Q: What does HSE06 on r²SCAN geometries give for an O atom (bonded to 1 In and 3 Ga; to 1 In and 2 Ga without the defect; 2.55 Å from the defect) at an O vacancy holding two H (charge +2; as one H on metal and a hydroxyl; the missing O was bonded to 1 In, 1 Ga and 1 Zn; nearest metals Zn at 1.9 Å, Ga at 2.1 Å, In at 2.9 Å, Ga at 3.3 Å and Ga at 3.3 Å) in amorphous InGaZnO_x (In/Ga/Zn molar ratio 1/2/1) (remark: such values missed their lab check; a learned potential made the glass)?
A: The C_Q(¹⁷O) is 3.63 MHz.

Task: estimate the LAK on r²SCAN geometries result for an O atom (bonded to 3 Ga; 2.82 Å from the defect) at an O vacancy with one H 4.3 Å away (charge +1; as H on metal; the missing O was bonded to 1 In and 2 Ga; the metals nearest to the vacant site are Ga at 1.9 Å, In at 2.0 Å, Ga at 2.3 Å, In at 2.9 Å and Ga at 3.5 Å) in amorphous ternary oxide containing indium and gallium in a mole ratio of 1 to 2 (remark: such values missed their lab check; a learned potential made the glass).
Answer: C_Q(¹⁷O) 6.17 MHz

Q: What does HSE06 on r²SCAN geometries give for an O atom (bonded to 2 In and 2 Zn; 2.83 Å from the defect) at an O vacancy holding one H (charge +1; as H on metal; the missing O was bonded to 4 Zn; nearest metals Zn at 1.9 Å, Zn at 1.9 Å, Zn at 1.9 Å, Zn at 2.2 Å and Ga at 3.4 Å) in amorphous InGaZnO_x (In/Ga/Zn molar ratio 5/1/6) (remark: such values missed their lab check; a learned potential made the glass; the sign means little, as η is near 1)?
A: The C_Q(¹⁷O) is -4.36 MHz.

Q: What does r²SCAN give for an O atom (bonded to 2 Ga and 1 Zn; 2.91 Å from the defect) at an O vacancy (charge +2; the missing O was bonded to 3 Ga; nearest metals Ga at 2.3 Å, Ga at 2.3 Å, Ga at 2.9 Å, Zn at 3.0 Å and Ga at 3.0 Å) in amorphous InGaZnO_x (In/Ga/Zn molar ratio 1/4/1) (remark: such values missed their lab check; a learned potential made the glass; includes a lasting rearrangement of the glass)?
A: The C_Q(¹⁷O) is 5.35 MHz and the ηQ is 0.70.

Q: What does HSE06 on r²SCAN geometries give for an O atom (bonded to 2 In and 1 Ga; 3.33 Å from the defect) at an O vacancy holding one H (charge -1; as H on metal; the missing O was bonded to 1 In, 1 Ga and 1 Zn; nearest metals Ga at 1.5 Å, In at 1.8 Å, Zn at 2.1 Å, In at 3.6 Å and In at 3.6 Å) in amorphous In-Ga-Zn oxide (In:Ga:Zn = 2:1:1) (remark: such values missed their lab check; a learned potential made the glass; it may ionize in a larger cell; metals trap two of the electrons, and in HSE06 such forms are almost never as stable as charge +1)?
A: The C_Q(¹⁷O) is 4.52 MHz.

Task: estimate the HSE06 on r²SCAN geometries result for an O atom (bonded to 4 Zn; 2.99 Å from the defect) at interstitial H (charge -1; as a hydroxyl; nearest metals Zn at 2.3 Å, Zn at 2.5 Å, Zn at 2.5 Å, Zn at 2.6 Å and Zn at 2.9 Å) in amorphous InGaZnO_x (In/Ga/Zn molar ratio 1/1/4) (remark: such values missed their lab check; a learned potential made the glass; metals trap two of the electrons, and in HSE06 such forms are almost never as stable as charge +1; includes a lasting rearrangement of the glass).
Answer: C_Q(¹⁷O) -1.27 MHz

Task: estimate the HSE06 on r²SCAN geometries result for an O atom (bonded to 2 In and 1 Ga; 2.66 Å from the defect) at an O vacancy with one H 2.5 Å away (charge -1; as H on metal; the missing O was bonded to 3 In; the metals nearest to the vacant site are In at 1.6 Å, In at 1.9 Å, In at 2.2 Å, Ga at 3.2 Å and In at 3.5 Å) in amorphous ternary oxide containing indium and gallium in a mole ratio of 1 to 1 (remark: such values missed their lab check; a learned potential made the glass; metals trap two of the electrons, and in HSE06 such forms are almost never as stable as charge +1).
Answer: C_Q(¹⁷O) 5.53 MHz

Q: What does r²SCAN give for an O atom (bonded to 1 In and 3 Zn; 3.33 Å from the defect) at interstitial H (charge -1; as a hydroxyl; nearest metals In at 2.6 Å, Zn at 2.7 Å, In at 2.7 Å, Zn at 2.9 Å and Zn at 2.9 Å) in amorphous ternary oxide containing indium and zinc in a mole ratio of 1 to 3 (remark: such values missed their lab check; a learned potential made the glass; it may ionize in a larger cell; metals trap two of the electrons, and in HSE06 such forms are almost never as stable as charge +1; includes a lasting rearrangement of the glass; the sign means little, as η is near 1)?
A: The C_Q(¹⁷O) is 2.32 MHz and the ηQ is 0.90.

Task: estimate the LAK on r²SCAN geometries result for an O atom (bonded to 2 In and 1 Ga; 3.59 Å from the defect) at an O vacancy holding one H (charge -1; as H on metal; the missing O was bonded to 2 In and 2 Ga; nearest metals Ga at 1.6 Å, In at 2.1 Å, Ga at 2.2 Å, In at 2.8 Å and Zn at 3.4 Å) in amorphous InGaZnO_x (In/Ga/Zn molar ratio 3/2/1) (remark: such values missed their lab check; a learned potential made the glass; it may ionize in a larger cell; metals trap two of the electrons, and in HSE06 such forms are almost never as stable as charge +1).
Answer: C_Q(¹⁷O) 4.61 MHz

Task: estimate the HSE06 on r²SCAN geometries result for an O atom (bonded to 2 In and 1 Ga at 1.87 to 2.11 Å) in amorphous ternary oxide containing indium and gallium in a mole ratio of 2 to 1 (pristine, quenched model 6) (remark: such values missed their lab check; a learned potential made the glass).
Answer: C_Q(¹⁷O) 4.78 MHz

Task: estimate the LAK on r²SCAN geometries result for an O atom (bonded to 3 In; 3.23 Å from the defect) at an O vacancy with one H 2.6 Å away (charge -1; as H on metal; the missing O was bonded to 4 In; the metals nearest to the vacant site are In at 1.8 Å, In at 2.1 Å, In at 2.3 Å, In at 3.0 Å and In at 3.9 Å) in amorphous In2O3 (remark: such values missed their lab check; a learned potential made the glass; it may ionize in a larger cell; metals trap two of the electrons, and in HSE06 such forms are almost never as stable as charge +1).
Answer: C_Q(¹⁷O) 3.50 MHz

Q: What does LAK on r²SCAN geometries give for an O atom (bonded to 3 In and 1 Zn; 3.67 Å from the defect) at an O vacancy (charge 0; the missing O was bonded to 2 In and 2 Zn; nearest metals In at 1.7 Å, Zn at 2.1 Å, Zn at 2.4 Å, In at 2.6 Å and Zn at 3.2 Å) in amorphous ternary oxide containing indium and zinc in a mole ratio of 1 to 2 (remark: such values missed their lab check; a learned potential made the glass; it may ionize in a larger cell)?
A: The C_Q(¹⁷O) is -2.47 MHz.

Task: estimate the r²SCAN result for an O atom (bonded to 2 In and 1 Ga at 1.93 to 2.13 Å) in amorphous ternary oxide containing indium and gallium in a mole ratio of 1 to 5 (pristine, quenched model 7) (remark: such values missed their lab check; a learned potential made the glass; the sign means little, as η is near 1).
Answer: C_Q(¹⁷O) -5.18 MHz and ηQ 0.95

Task: estimate the HSE06 on r²SCAN geometries result for an O atom (bonded to 1 In and 2 Zn at 1.94 to 2.06 Å) in amorphous ternary oxide containing indium and zinc in a mole ratio of 1 to 5 (pristine, quenched model 6) (remark: such values missed their lab check; a learned potential made the glass).
Answer: C_Q(¹⁷O) 2.80 MHz

Task: estimate the r²SCAN result for an O atom (bonded to 2 In, 1 Ga and 1 Zn at 1.85 to 2.64 Å) in amorphous InGaZnO_x (In/Ga/Zn molar ratio 3/1/1) (pristine, quenched model 7) (remark: such values missed their lab check; a learned potential made the glass).
Answer: C_Q(¹⁷O) 3.75 MHz and ηQ 0.77

Task: estimate the r²SCAN result for an O atom (bonded to 3 In and 1 Ga at 1.89 to 2.54 Å) in amorphous InGaZnO_x (In/Ga/Zn molar ratio 4/1/1) (pristine, quenched model 6) (remark: such values missed their lab check; a learned potential made the glass).
Answer: C_Q(¹⁷O) -3.16 MHz and ηQ 0.19

Q: What does r²SCAN give for an O atom (bonded to 1 Ga and 3 Zn at 1.91 to 2.10 Å) in amorphous InGaZnO_x (In/Ga/Zn molar ratio 1/3/6) (pristine, quenched model 6) (remark: such values missed their lab check; a learned potential made the glass; the sign means little, as η is near 1)?
A: The C_Q(¹⁷O) is -2.42 MHz and the ηQ is 0.93.

Q: What does HSE06 on r²SCAN geometries give for an O atom (bonded to 4 In at 2.12 to 2.38 Å) (the lower in coupling of 2 such) in amorphous ternary oxide containing indium and zinc in a mole ratio of 5 to 1 (pristine, quenched model 7) (remark: such values missed their lab check; a learned potential made the glass)?
A: The C_Q(¹⁷O) is -2.75 MHz.

Q: What does LAK on r²SCAN geometries give for an O atom (bonded to 2 In and 2 Zn; 3.27 Å from the defect) at interstitial H (charge -1; as H on metal; nearest metals Zn at 1.7 Å, In at 2.0 Å, Zn at 2.5 Å, In at 3.1 Å and In at 3.3 Å) in amorphous ternary oxide containing indium and zinc in a mole ratio of 2 to 1 (remark: such values missed their lab check; a learned potential made the glass; usually not the lowest form at this charge; includes a lasting rearrangement of the glass; the sign means little, as η is near 1)?
A: The C_Q(¹⁷O) is 1.40 MHz.

Q: What does HSE06 on r²SCAN geometries give for an O atom (bonded to 3 In and 1 Zn at 2.02 to 2.24 Å) in amorphous In-Zn oxide (In:Zn = 1:1) (defect-free, quenched sample 6) (remark: such values missed their lab check; a learned potential made the glass)?
A: The C_Q(¹⁷O) is 2.39 MHz.

Task: estimate the HSE06 on r²SCAN geometries result for an O atom (bonded to 1 In, 1 Ga and 1 Zn; 2.47 Å from the defect) at an O vacancy with one H 2.7 Å away (charge -1; as H on metal; the missing O was bonded to 1 In and 2 Zn; the metals nearest to the vacant site are Zn at 1.2 Å, Zn at 1.8 Å, In at 2.3 Å, Ga at 2.9 Å and Ga at 2.9 Å) in amorphous InGaZnO4 (remark: such values missed their lab check; a learned potential made the glass; metals trap two of the electrons, and in HSE06 such forms are almost never as stable as charge +1).
Answer: C_Q(¹⁷O) 4.90 MHz

Task: estimate the r²SCAN result for an O atom (bonded to 1 In, 1 Ga and 2 Zn at 1.84 to 2.33 Å) in amorphous In-Ga-Zn oxide (In:Ga:Zn = 1:1:2) (defect-free, quenched sample 8) (remark: such values missed their lab check; a learned potential made the glass; the sign means little, as η is near 1).
Answer: C_Q(¹⁷O) -3.33 MHz and ηQ 0.98

Task: estimate the LAK on r²SCAN geometries result for an O atom (bonded to 2 Ga and 1 Zn; 3.16 Å from the defect) at an O vacancy holding one H (charge +1; as H on metal; the missing O was bonded to 1 Ga and 3 Zn; nearest metals Ga at 1.8 Å, Zn at 2.0 Å, Zn at 2.3 Å, Zn at 3.1 Å and Ga at 3.4 Å) in amorphous Ga-Zn oxide (Ga:Zn = 1:2) (remark: such values missed their lab check; a learned potential made the glass; includes a lasting rearrangement of the glass).
Answer: C_Q(¹⁷O) 4.93 MHz

Task: estimate the r²SCAN result for an O atom (bonded to 2 Ga and 1 Zn; 2.16 Å from the defect) at interstitial H (charge +1; as a hydroxyl; nearest metals Ga at 2.4 Å, Zn at 2.6 Å, Ga at 2.7 Å, Zn at 2.9 Å and Ga at 3.1 Å) in amorphous ternary oxide containing gallium and zinc in a mole ratio of 1 to 1 (remark: such values missed their lab check; a learned potential made the glass; the sign means little, as η is near 1).
Answer: C_Q(¹⁷O) 3.01 MHz and ηQ 0.92

Task: estimate the LAK on r²SCAN geometries result for an O atom (bonded to 4 Zn; to 5 Zn without the defect; 1.88 Å from the defect) at interstitial H (charge -1; as a hydroxyl; nearest metals Zn at 2.5 Å, Zn at 2.6 Å, Zn at 2.7 Å, Zn at 2.8 Å and Zn at 2.9 Å) in amorphous ternary oxide containing gallium and zinc in a mole ratio of 1 to 5 (remark: such values missed their lab check; a learned potential made the glass; metals trap two of the electrons, and in HSE06 such forms are almost never as stable as charge +1; includes a lasting rearrangement of the glass).
Answer: C_Q(¹⁷O) 3.67 MHz

Task: estimate the LAK on r²SCAN geometries result for an O atom (neighbours Ga at 1.81 Å (which has 4 O), Ga at 1.82 Å (4 O), Ga at 1.92 Å (3 O); 3.01 Å from the defect) at an O vacancy (charge 0; the missing O was bonded to 3 Ga; nearest metals Ga at 1.6 Å, Ga at 1.6 Å, Ga at 2.7 Å, Ga at 3.1 Å and Ga at 3.6 Å) in amorphous Ga2O3 (remark: such values missed their lab check; a learned potential made the glass).
Answer: C_Q(¹⁷O) 4.93 MHz and ηQ 0.14

Q: What does HSE06 on r²SCAN geometries give for an O atom (bonded to 3 In and 1 Ga at 1.87 to 2.34 Å) in amorphous InGaZnO_x (In/Ga/Zn molar ratio 10/1/1) (pristine, quenched model 7) (remark: such values missed their lab check; a learned potential made the glass)?
A: The C_Q(¹⁷O) is -2.79 MHz.

Q: What does HSE06 on r²SCAN geometries give for an O atom (bonded to 3 In and 1 Zn; 2.77 Å from the defect) at an O vacancy holding one H (charge -1; as H on metal; the missing O was bonded to 3 In and 1 Zn; nearest metals In at 1.6 Å, In at 2.0 Å, Zn at 2.1 Å, In at 2.7 Å and In at 3.4 Å) in amorphous InGaZnO_x (In/Ga/Zn molar ratio 5/1/3) (remark: such values missed their lab check; a learned potential made the glass; it may ionize in a larger cell; metals trap two of the electrons, and in HSE06 such forms are almost never as stable as charge +1; the sign means little, as η is near 1)?
A: The C_Q(¹⁷O) is 2.77 MHz.

Task: estimate the HSE06 on r²SCAN geometries result for an O atom (bonded to 4 In; 3.87 Å from the defect) at interstitial H (charge +1; as a hydroxyl; nearest metals Ga at 2.5 Å, Ga at 2.6 Å, Ga at 2.6 Å, Zn at 2.7 Å and In at 2.8 Å) in amorphous InGaZnO_x (In/Ga/Zn molar ratio 2/3/1) (remark: such values missed their lab check; a learned potential made the glass).
Answer: C_Q(¹⁷O) -1.73 MHz

Q: What does HSE06 on r²SCAN geometries give for an O atom (bonded to 2 In and 2 Zn; 2.88 Å from the defect) at interstitial H (charge +1; as a hydroxyl; nearest metals In at 2.7 Å, In at 2.8 Å, Zn at 2.8 Å, Zn at 2.8 Å and Ga at 3.1 Å) in amorphous InGaZnO_x (In/Ga/Zn molar ratio 2/1/3) (remark: such values missed their lab check; a learned potential made the glass; includes a lasting rearrangement of the glass)?
A: The C_Q(¹⁷O) is -4.00 MHz.

Task: estimate the r²SCAN result for an O atom (neighbours Ga at 1.80 Å (which has 4 O), Ga at 1.86 Å (6 O), Ga at 2.33 Å (5 O); 3.69 Å from the defect) at an O vacancy (charge 0; the missing O was bonded to 3 Ga; nearest metals Ga at 1.3 Å, Ga at 1.4 Å, Ga at 3.0 Å, Ga at 3.2 Å and Ga at 3.5 Å) in amorphous ternary oxide containing gallium and zinc in a mole ratio of 5 to 1 (remark: such values missed their lab check; a learned potential made the glass; includes a lasting rearrangement of the glass).
Answer: C_Q(¹⁷O) 4.14 MHz and ηQ 0.77

Q: What does HSE06 on r²SCAN geometries give for an O atom (bonded to 2 Ga at 1.83 to 1.86 Å) in amorphous ternary oxide containing gallium and zinc in a mole ratio of 2 to 1 (pristine, quenched model 6) (remark: such values missed their lab check; a learned potential made the glass)?
A: The C_Q(¹⁷O) is -3.95 MHz.